Computed values

[HSE06] trigonal C₂₉H₄ [P3̄m1]: calculated band gap = 0.00 eV
[AMSET (on r2SCAN's bands)] trigonal ordered K₀.₅Li₀.₅ZnAs [P3̄m1], wavelength: 630, thickness: 600, diameter: 10, bias: 0.5, gap: HSE06, bands: semilocal: μ_n (photodiode) = 347.3 cm² V⁻¹ s⁻¹, μ_p in the photodiode = 83.3 cm² V⁻¹ s⁻¹
[r²SCAN] hexagonal intermetallic SrMg₃Cd₂ [P6/mmm]: atomic volume = 26.2 A^3/atom
[r2SCAN+rVV10] monoclinic ordered LiMgGa₀.₅Al₀.₅N₂ [P2₁]: incompressibility = 116 GPa